DFT results

Crystal  Symmetry  System  Method  Largest spin moment on one atom [μB]
TlNi3O6(0 1 0) slab  C2/m  12.7 Å thick  r²SCAN  0.816
HCrO2  Pc  -  vdW-DF  2.679
Ir2CoNi  I4/mmm  Zn on the Co site, Zn doping level: 20%  HISS  2.329
CaCuPtO4  Imma  -  v2-sregTM  0.602